Calculations on an N atom (bonded to 4 Si at 1.72 to 1.92 Å; 3.6 Å into the amorphous Si3N4 from the interface at the N face (000-1) of GaN) in a stack of slab of GaN with Si3N4-covered polar faces with r²SCAN ΔSCF on HSE06 geometries (remark: atoms' shifts narrowly missed their lab check; one small model of the interface; includes this model's interface dipole) yield a ΔBE(N 1s) vs. the GaN interior mean of 0.38 eV. With r²SCAN, we obtain for an In atom (bonded to 5 O; 3.72 Å from the defect) at an O vacancy holding one H (charge +1; as H on metal; the missing O was bonded to 1 In, 1 Ga and 2 Zn; nearest metals Ga at 1.8 Å, Zn at 2.0 Å, In at 2.1 Å, Zn at 2.7 Å and Zn at 3.0 Å) in a-In–Ga–Zn–O with cation ratio In:Ga:Zn = 5:1:6 (remark: not checked against measurements; a learned potential made the glass; without the cell's charged background, about 0.2 eV higher per unit of positive charge; with the core hole its sign may differ) an initial-state In 1s core-level binding energy shift relative to the In average in the defect-free film of 0.14 eV and an initial-state chemical shift of the In 1s XPS binding energy from the same atom's defect-free value of 0.17 eV. Calculations on F on C's site next to a vacancy of Si in 4H-SiC (P63mc) (4H polytype, charge 0, spin 1/2, on the hexagonal site of C and the quasi-cubic site of Si, about C1 symmetry, nucleus: C with 4 Si at 1.88 to 1.90 Å, 2.93 Å from the atom with the most spin) with r²SCAN on HSE06 geometries yield a net unpaired spin inside the atomic Voronoi polyhedron of 0.050 electrons. With ωB97M-V/C-PCM//B3LYP-D4, we obtain for H2F3⁻ attack on a Si(OH)F2-OSiH3 cluster representing SiO2 with Si–O bond rupture in aqueous medium (with 3 extra explicit water molecules and 1 M etchant, via an associative route) (remark: this method missed its lab check) a free energy of adduct intermediate IM3 with respect to the isolated reactants at 25 °C of -17.9 kJ/mol, a G(INT4, adduct) − G(separated reactants) at 25 °C of -15.9 kJ/mol, a Gibbs energy of the fifth transition state relative to the separated reactants (Si-O breaks and H transfer, 25 °C) of 3.9 kJ/mol and a ΔG(separated reactants → product complex) at 25 °C of -39.2 kJ/mol. Calculations on dissociative electron ionisation of an isolated TiBr molecule into Ti⁺, neutral Br and 2 outgoing electrons with ωB97M-V//ωB97X-D3(BJ) (remark: not checked against measurements; unsure, as CCSD(T) disagrees; includes a large, rough spin-orbit shift) yield a thermodynamic threshold energy at 0 K of 10.21 eV. Calculations on cobalt–silicon divacancy in CoSi2 (#225) with GGA-PBEsol (remark: the same calculation in r2SCAN missed its lab check on diffusion in compounds) yield an effective formation energy at 300 °C and exact stoichiometry of 3.05 eV. Calculations on the reaction C4H4N* + H* → pyrrole at a full inhibitor layer of pyrrole (bound by pyrrole + OH* → C4H4N* + H2O; 3.3 per nm²) on amorphous HfO2 with 6.7 OH per nm² (1.19 nm² cell) with transition-state theory on HSE06-D3(BJ)//r²SCAN+rVV10 (remark: r2SCAN+rVV10 missed its lab check on layers' densities and losses; one patch of a glass that a learned potential made; the loss may only thin the layer) yield a log10 of the net rate per site in s⁻¹ at 150 °C, ignoring competing reactions of 5.0, a log10 of the net rate per site in s⁻¹ at 250 °C, ignoring competing reactions of 7.2, a log10 of the net rate per site in s⁻¹ at 350 °C, ignoring competing reactions of 8.6 and a log10 of the net rate per site in s⁻¹ at 450 °C, ignoring competing reactions of 9.3. With rev-vdW-DF2, we obtain for a supported Ag_2 cluster on a graphene sheet (lowest-energy structure found, unreacted with the surface) (remark: the same calculation in r2SCAN+rVV10 missed its lab check) an energy per atom to break the cluster up completely into isolated adatoms on the surface of 0.90 eV, an E_detach (one atom to an isolated adatom) of 1.80 eV, an E/atom above the bulk metal of 1.68 eV and an average energy per atom needed to remove all atoms of the cluster from the surface to vacuum as free atoms of 1.08 eV. Calculations on an O atom (neighbours Ga at 1.79 Å (which has 4 O), Zn at 1.91 Å (4 O), Zn at 1.93 Å (4 O)) in amorphous InGaZnO4 (quenched, defect-free, sample ID 5, 1 eV broadening applied, energy calibrant: measured ZnO peak) with LAK with a full core hole on r²SCAN geometries (remark: such values missed their lab check; a learned potential made the glass) yield an E_onset (O K-edge, σ = 0.25 Mb) of 531.99 eV, an absorption-weighted mean photon energy ⟨E⟩ at the O K edge from 528 to 548 eV of 538.52 eV, a position of the 1st of 3 absorption peaks at the O K edge of 533.4 eV, an energy of the 2nd of 3 maxima in the oxygen K-edge X-ray absorption spectrum of 535.7 eV and an O K-edge XANES peak position (peak 3 of 3) of 537.6 eV. Calculations on an added boron atom in amorphous Ta2N (in one cell, at the highest saddle of the easiest endless path, with nearby atoms N 1.55, Ta 2.19, Ta 2.20, Ta 2.31, Ta 2.33, Ta 2.34, Ta 2.77 Å away) with r²SCAN (remark: a learned potential made the glass) yield an AIM charge of B of -0.50 e, an approximate partial volume of B of 5.5 Å3 and a maximum host-atom displacement (Ta atom) of 0.59 Å. With B2GP-PLYP-D3(BJ)//ωB97X-D3(BJ), we obtain for the gas-phase ion-pair formation e⁻ + WCp(NO) → WCp⁺ + NO⁻ + e⁻ (remark: not checked against measurements; a ground state's spin is unsure) a thermodynamic threshold energy at 0 K of 9.92 eV. Calculations on intact adsorbed BF3 on silanol-terminated SiO2 (α-cristobalite, (101) face) with 4.9 single ≡Si–OH sites per nm² (coverage 0.61 × 10¹⁴ cm⁻²) with r²SCAN on r²SCAN+rVV10 geometries yield an adsorbate-induced vacuum level shift relative to the adsorbate-free surface of 0.42 eV. Calculations on the gas-phase ion-pair formation e⁻ + CuCp(CO) → CuCp⁻ + CO⁺ + e⁻ with B2GP-PLYP-D3(BJ)//ωB97X-D3(BJ) (remark: not checked against measurements; a structure keeps a stray imaginary mode) yield a thermodynamic threshold energy at 0 K of 15.43 eV. With HSE, we obtain for a Cu_Si center in diamond cubic Si (lowest-energy configuration for each charge state) (remark: the spin is unsure; it may have changed its form) a ΔE_form (+1% strain, uniaxial stress ∥ [110], q = 0, most stable orientation) of -67 meV. With ωB97M-V//ωB97X-D3(BJ), we obtain for the gas-phase ion-pair formation e⁻ + TeO2Cl → TeOCl⁺ + O⁻ + e⁻ (remark: not checked against measurements) a thermodynamic threshold energy at 0 K of 10.03 eV. Calculations on AlH(CH3)2F adsorbed on Al/Ir-terminated IrAl(110) with r²SCAN+rVV10//rev-vdW-DF2 (remark: the same calculation in rev-vdW-DF2 missed its lab check; a bond is so stretched that an adsorbate may be little more than its pieces; some starts fell apart, so it may be short-lived) yield a ΔE_form (ref. Al(s), CH4(g), HF(g), H2(g)) of -3.11 eV.